| Crystal | Space group | Case | lab value | Functional | Result |
|---|---|---|---|---|---|
| NiHf7O16 | C2/c, #15 | - | - | r²SCAN | mean atomic volume 12 Å³/atom |
| BiAlWO6 | P31c, #159 | - | - | r²SCAN | ΔE_f -2.3 eV atom⁻¹ |
| AgMgInSe3 | Cm, #8 | neutral Ag vacancy, Ag-rich chemical potentials | - | r²SCAN+rVV10 | ΔE_f 0.7 eV |
| Re5IrAl7 | I4mm, #107 | - | - | PBEsol | density 11.97 g/cm^3; formation energy ΔE_cp relative to the most competing phases 53 meV atom⁻¹; total DOS at the Fermi energy 0.33 per eV per atom |
| Sc3CdB4Sb2 | P-3m1, #164 | - | - | r²SCAN | mean atomic volume 16 Å³/atom |
| HgSbP | P3m1 | - | - | HSE06 | calculated bandgap 0.0 eV |
| YPt4B(0001) | P6/mmm, #191 | slab: large | - | r²SCAN | ΔE_H* (r2SCAN) -0.86 eV; ΔE_S* (r2SCAN) -2.45 eV; hydrogen adsorption energy minus sulfur adsorption energy with the r2SCAN meta-GGA functional 1.58 eV |
| V4Tc | I4/m, #87 | - | - | r²SCAN | G-modulus 65 GPa; Young's modulus 178 GPa |
| MgIr3GeSb | Pnma, #62 | spin-restricted | - | r²SCAN | mean atomic volume 17 Å³/atom |
| C15 CaNi2 | Fd-3m, #227 | elements: metals | - | r²SCAN | lowest E_f (antisite pair) 2.78 eV |
| Na2HfGeO5 | Cmc21, #36 | - | - | r²SCAN+rVV10 | calculated E_g (direct) 4.02 eV |
| NdGeC6(0001) | P6/mmm, #191 | - | - | r²SCAN+D4 | γ_surf 0.2 J/m^2 |
| MnFe3Si4 | R3 | (10-11) surface | - | r²SCAN | γ_surf 1.9 J/m^2 |
| Cr5Se8 | C2/m | - | - | r²SCAN | mean atomic volume 22 Å³/atom |
| tetragonal zircon BiVO4 | - | - | BiVO4 (C2/c): bulk modulus 150 GPa | r²SCAN+U | compression modulus 125 GPa |
| TlScW2O8 | P-3m1, #164 | - | - | HSE06 | calculated E_g (direct) 5.28 eV; calculated E_g (with SOC) 5.15 eV |
| CaAl3 | R-3m | (10-11) surface | - | r²SCAN | WF 3.1 eV |
| Be2B2O5 | P21, #4 | - | - | HSEsol | calculated E_g (direct) 10.51 eV; density 3.18 g/cm^3; formation energy ΔE_cp relative to the most competing phases 35 meV atom⁻¹ |
| SrCu2O4(001) | I41/amd, #141 | slab: large | - | the study of adsorption in HSE06 (starting from r²SCAN's structures) | HSE06 adsorption energy of OH 2.24 eV |
| SnSi7 | I-42m, #121 | - | - | r²SCAN+rVV10 | net magnetic moment μ 0.0 Bohr magnetons per atom |
| LiBO2 | I-42d, #122 | - | - | r²SCAN | electronic part of the relative permittivity at the r²SCAN level 2.81 |
| Co2Ga3 | P-3m1, #164 | - | - | r²SCAN | G-modulus 76 GPa; Young's modulus 193 GPa |
| Ba6Mg21Al2 | I4/mmm | - | - | r²SCAN | G-modulus 20 GPa; Young's modulus 47 GPa |
| VIr3(0001) | P63/mmc, #194 | slab: large | - | the study of adsorption in BEEF-vdW (on RPBE's structures) | BEEF-vdW error estimate for E_ads(O) 0.18 eV; BEEF-vdW uncertainty in the adsorption energy of CO 0.15 eV; Bayesian error estimate (BEEF-vdW) for the difference in oxygen and CO adsorption energies 0.27 eV |